optB88-vdW//rev-vdW-DF2 run on reaction Ru(CH2CHCHCH2)(CO)3(g) + 9/16 chd(g) → Ru(s) + 15/16 C6H6(g) + 13/16 CH2CHCHCH2(g) + 3/2 CO2(g), chd: 1,3-cyclohexadiene (remark: this method missed its lab check, putting depositions too far uphill) finished: reaction energy (electronic) = -1.06 eV, Gibbs reaction energy at 200 °C, all gases at 1 bar each = -2.02 eV, Gibbs reaction energy at 300 °C, all gases at 1 bar each = -2.21 eV, Gibbs reaction energy at 400 °C, all gases at 1 bar each = -2.40 eV
optB88-vdW//rev-vdW-DF2 run on the reaction Ir(acac)(CO)2(g) + 1/2 SiH4(g) → Ir(s) + 1/2 SiH3OC(CH3)(CHC(CH3)(O))(g) + 2 CHCOH(g) + 1/2 CO2(g), acac: acetylacetonate (remark: this method missed its lab check, putting depositions too far uphill) finished: reaction energy (electronic) = 4.99 eV, Gibbs reaction energy at 200 °C, all gases at 1 bar each = 3.62 eV, Gibbs reaction energy at 300 °C, all gases at 1 bar each = 3.36 eV, Gibbs reaction energy at 400 °C, all gases at 1 bar each = 3.09 eV
r2SCAN+rVV10//rev-vdW-DF2 run on reaction NbH3Cp2(g) + 2 Si2H6(g) → NbSi2(s) + 2 cyclo[CH(SiH3)CHCHCHCH](g) + 9/2 H2(g) (remark: this method missed its lab check, putting depositions too far uphill) finished: reaction energy (electronic) = -0.80 eV, Gibbs reaction energy at 200 °C, all gases at 1 bar each = -2.87 eV, Gibbs reaction energy at 300 °C, all gases at 1 bar each = -3.27 eV, Gibbs reaction energy at 400 °C, all gases at 1 bar each = -3.67 eV
r2SCAN+rVV10//rev-vdW-DF2 run on the reaction MoOCl4(g) + 3 CH3OH(g) → Mo(s) + 3 HCHO(g) + 4 HCl(g) + H2O(g) (remark: this method missed its lab check, putting depositions too far uphill) finished: reaction energy (electronic) = 4.68 eV, Gibbs reaction energy at 200 °C, all gases at 1 bar each = 1.46 eV, Gibbs reaction energy at 300 °C, all gases at 1 bar each = 0.93 eV, Gibbs reaction energy at 400 °C, all gases at 1 bar each = 0.38 eV
optB88-vdW//rev-vdW-DF2 run on reaction 6 AlH3(N(CH3)3)(g) + RhF6(g) → Rh(s) + 6 AlF(g) + 6 N(CH3)3(g) + 9 H2(g) (remark: this method missed its lab check, putting depositions too far uphill) finished: reaction energy (electronic) = -6.51 eV, Gibbs reaction energy at 200 °C, all gases at 1 bar each = -16.08 eV, Gibbs reaction energy at 300 °C, all gases at 1 bar each = -17.94 eV, Gibbs reaction energy at 400 °C, all gases at 1 bar each = -19.79 eV
r2SCAN+rVV10//rev-vdW-DF2 run on reaction AlH3(N(CH3)3)(g) + 1/2 [RhCl3]2(g) → RhAl(s) + N(CH3)3(g) + 3 HCl(g) (remark: this method missed its lab check, putting depositions too far uphill) finished: reaction energy (electronic) = -3.91 eV, Gibbs reaction energy at 200 °C, all gases at 1 bar each = -5.38 eV, Gibbs reaction energy at 300 °C, all gases at 1 bar each = -5.68 eV, Gibbs reaction energy at 400 °C, all gases at 1 bar each = -5.97 eV
optB88-vdW//rev-vdW-DF2 run on the reaction MoH2Cp2(g) + 2 SiH4(g) → MoSi2(s) + 2 CpH(g) + 4 H2(g) (remark: this method missed its lab check, putting depositions too far uphill) finished: reaction energy (electronic) = -1.21 eV, Gibbs reaction energy at 200 °C, all gases at 1 bar each = -2.99 eV, Gibbs reaction energy at 300 °C, all gases at 1 bar each = -3.36 eV, Gibbs reaction energy at 400 °C, all gases at 1 bar each = -3.72 eV
rev-vdW-DF2 run on reaction Ni(Me-amd)2(g) + 3 SiH2I2(g) → NiSi(s) + 2 CH3NC(CH3)NCH2(g) + 2 SiHI3(g) + 3 H2(g), Me-amd: N,N'-dimethylacetamidinate (remark: this method missed its lab check, putting depositions too far uphill) finished: reaction energy (electronic) = 0.60 eV, Gibbs reaction energy at 200 °C, all gases at 1 bar each = -1.51 eV, Gibbs reaction energy at 300 °C, all gases at 1 bar each = -1.87 eV, Gibbs reaction energy at 400 °C, all gases at 1 bar each = -2.24 eV
RPBE//rev-vdW-DF2 run on reaction 21 AlH3(N(CH3)3)(g) + 2 RhF6(g) → Rh2Al9(s) + 12 AlF(g) + 21 N(CH3)3(g) + 63/2 H2(g) (remark: this method missed its lab check, putting depositions too far uphill) finished: reaction energy (electronic) = -23.74 eV, Gibbs reaction energy at 200 °C, all gases at 1 bar each = -50.95 eV, Gibbs reaction energy at 300 °C, all gases at 1 bar each = -56.22 eV, Gibbs reaction energy at 400 °C, all gases at 1 bar each = -61.52 eV
RPBE//rev-vdW-DF2 run on reaction 3 Ni2Si(s) + Si3H8(g) → 6 NiSi(s) + 4 H2(g) (remark: not checked against measurements) finished: reaction energy (electronic) = -1.15 eV, Gibbs reaction energy at 200 °C, all gases at 1 bar each = -2.53 eV, Gibbs reaction energy at 300 °C, all gases at 1 bar each = -2.77 eV, Gibbs reaction energy at 400 °C, all gases at 1 bar each = -3.03 eV
r2SCAN+rVV10//rev-vdW-DF2 run on reaction Cu(hfac)2(g) + 2 [Al(N(CH3)2)3]2(g) + 4 H2(g) → CuAl2(s) + 2 Al(N(CH3)2)2(hfac)(g) + 8 HN(CH3)2(g), hfac: hexafluoroacetylacetonate (remark: this method missed its lab check, putting depositions too far uphill) finished: reaction energy (electronic) = 0.71 eV, Gibbs reaction energy at 200 °C, all gases at 1 bar each = -2.12 eV, Gibbs reaction energy at 300 °C, all gases at 1 bar each = -2.82 eV, Gibbs reaction energy at 400 °C, all gases at 1 bar each = -3.50 eV
r2SCAN+rVV10//rev-vdW-DF2 run on the reaction 2 Co(EtCp)2(g) + 9 Al(CH3)3(g) + 47/2 H2(g) → Co2Al9(s) + 14 C2H4(g) + 27 CH4(g) (remark: this method missed its lab check, putting depositions too far uphill) finished: reaction energy (electronic) = -18.72 eV, Gibbs reaction energy at 200 °C, all gases at 1 bar each = -18.64 eV, Gibbs reaction energy at 300 °C, all gases at 1 bar each = -19.31 eV, Gibbs reaction energy at 400 °C, all gases at 1 bar each = -19.84 eV